Simulation summary

(0001)-oriented Ca₅V₃O₁₃ surface (P6₃/m), on: anion by r²SCAN+U → E_ads(H) on an anion -2.80 eV
(011̄5)-oriented La₂Th₂UO₁₀ surface (R3̄m), on: anion by r2SCAN meta-GGA → E_ads(H) on an anion -1.26 eV
(100)-oriented GdTiO₃ surface (Pnma) by r²SCAN+U → E_ads(H) on an anion 0.67 eV
(0001)-oriented ilmenite sodium metaantimonate surface (R3̄), on: anion by r2SCAN meta-GGA → E_ads(H) on an anion 1.62 eV
(100)-oriented MnTi₄SnO₁₂ surface (Cmmm), on: anion by r²SCAN+U → E_ads(H) on an anion -2.88 eV
(001)-oriented NiAl₃Si₂O₁₀ surface (Pca2₁), on: anion by r2SCAN meta-GGA → E_ads(H) on an anion -1.45 eV
(110)-oriented MgMo₂O₅ surface (Cmcm) by r²SCAN+U → E_ads(H) on an anion -0.46 eV
(001)-oriented beta′-molybdic anhydride surface, on: anion by r²SCAN+U → E_ads(H) on an anion -0.96 eV
(110)-oriented Ge₃Nb₃O₁₄ surface (P1̄), on: anion by r2SCAN meta-GGA → E_ads(H) on an anion -2.82 eV
Ba5Y8Mn4O21 (I4/m), (110) surface by r²SCAN+U → E_ads(H) on an anion 0.45 eV
(001)-oriented Sr₂NdBiO₆ surface (P2₁/c), on: anion by r2SCAN meta-GGA → E_ads(H) on an anion -1.57 eV
MnO2 (Fd-3m), (100) surface, on: anion by r²SCAN+U → E_ads(H) on an anion -2.27 eV
Ga4Nb3O14 (P-1), (010) surface, on: anion by r2SCAN meta-GGA → E_ads(H) on an anion -3.09 eV
(010)-oriented KCa₃CeV₃O₁₃ surface (P1̄), on: anion by r²SCAN+U → E_ads(H) on an anion -0.94 eV
Lu2CrO6 (C2/c), (310) surface, on: anion by r2SCAN meta-GGA → E_ads(H) on an anion -1.77 eV
(201)-oriented GaTi₃O₈ surface (P1̄), on: anion by r²SCAN+U → E_ads(H) on an anion -1.50 eV
(111)-oriented Nd₃CuO₆ surface (C2/m), on: anion by r2SCAN meta-GGA → E_ads(H) on an anion -1.64 eV
CoAsO4 (I41md), (110) surface, on: anion, u: Co 4 by r²SCAN+U with 4 eV on Co → E_ads(H) on an anion -2.25 eV
GdRuO4 (C2/c), (010) surface by r2SCAN meta-GGA → E_ads(H) on an anion -1.15 eV
cavoite (CaV₃O₇), (100) face by r²SCAN+U → E_ads(H) on an anion 0.22 eV
(001)-oriented double perovskite Sr₂InSbO₆ surface, on: anion by r2SCAN meta-GGA → E_ads(H) on an anion -0.74 eV
(112̄0)-oriented LiCa₃CuO₆ surface (R3̄c), on: anion by r2SCAN meta-GGA → E_ads(H) on an anion -2.31 eV
(012)-oriented MgNi₂O₄ surface (Pmma), on: anion by r²SCAN+U → E_ads(H) on an anion -2.10 eV
(010)-oriented PbHfO₄ surface (P2/c), on: anion by r2SCAN meta-GGA → E_ads(H) on an anion -1.70 eV